Within r2SCAN, interstitial F near the a-Al2O3/a-InGaZnO4 interface (6.3 Å into the amorphous InGaZnO4 from interface 2, bonded to 2 In at charge +1, bonded to 2 In + 1 Zn at charge -1) (remark: one site in one model; shallow levels aren't counted; includes a wider rearrangement of the stack; the defect moves or rebonds away from this site; its depth differs with its charge) is found to have a stable charge with the Fermi level at the VBM of amorphous InGaZnO4 of 1 e and a stable charge with the Fermi level at the CBM of amorphous InGaZnO4 of -1 e.

Within r2SCAN, V_O with 2 La replacing 2 adjacent Hf near the a-HfO2/a-InGaZnO4 interface (5.7 Å into the amorphous HfO2 from interface 1) (remark: one site in one model; shallow levels aren't counted) is found to have a stable charge with the Fermi level at the VBM of amorphous InGaZnO4 of 2 e and a stable charge with the Fermi level at the CBM of amorphous InGaZnO4 of 0.00 e.

Zn on Si's site near the interface of amorphous SiO2 on amorphous InGaZnO4 (5.7 Å into the amorphous SiO2 from interface 2, at a site bonded to 4 O) was studied in HSE06 (remark: one site in one model; shallow levels aren't counted; includes a wider rearrangement of the stack), where its stable charge with the Fermi level at the VBM of amorphous InGaZnO4 equals 0.00 e and its stable charge with the Fermi level at the CBM of amorphous InGaZnO4 equals -2 e.